We ran PET-OMat-S (machine-learned potential) on AlInZnS4 (I-4, no. 82) and found that its bulk elastic modulus is 38 GPa.
We ran PET-OMAD-S (machine-learned potential) on Al4NbTi3 (C2/m, no. 12) and found that its bulk elastic modulus is 113 GPa.
We ran GGA-PBEsol on CdAg2SiTe4 (I-42m, no. 121) and found that its bulk elastic modulus is 48 GPa.
When La2CaTe3 (P-3m1, no. 164) is calculated with SevenNet-l3i5 (machine-learned potential), the bulk elastic modulus is 38 GPa.
We ran PET-OMAD-S+D3(BJ) (machine-learned potential) on Cs2GeClBr5 (I4mm, no. 107) and found that its bulk elastic modulus is 17 GPa.
When NaCaCdBi (F-43m) is calculated with PET-OMAD-S (machine-learned potential), the bulk elastic modulus is 31 GPa.
When PtLaSb (P3m1, no. 156) is calculated with PET-MAD-S 1.6 (machine-learned potential) (remark: doubtful), the bulk elastic modulus is 83 GPa.
When Rh is calculated with r²SCAN, the bulk elastic modulus is 284 GPa. Experimentally, Rh (Fm-3m) has a bulk modulus of 270.4 GPa (measurement temperature between 1 and 300 K).
We ran SevenNet-0 (machine-learned potential) on In4Al3GaO12 (P-1) and found that its bulk elastic modulus is 172 GPa.
We ran GGA-PBEsol on LaZrCo2Pb2 (P-3m1) and found that its bulk elastic modulus is 95 GPa.
When GaSrAs (P3m1, no. 156) is calculated with PET-OMAD-S (machine-learned potential), the bulk elastic modulus is 43 GPa.
We ran MACE-MPA-0 (machine-learned potential) on RbHgBiCl6 (P312) and found that its bulk elastic modulus is 11 GPa.
We ran HSE on InAl3Se4 (Pm-3m, no. 221) and found that its bulk elastic modulus is 63 GPa.
We ran PET-OMat-S (machine-learned potential) on HgPb2MgTe4 (Pm, no. 6) and found that its bulk elastic modulus is 24 GPa.
We ran GGA-PBEsol on Zn4CdS5 (R3m, no. 160) and found that its bulk elastic modulus is 74 GPa.
When Al4InP3As2 (Imm2, no. 44) is calculated with SevenNet-l3i5 (machine-learned potential), the bulk elastic modulus is 71 GPa.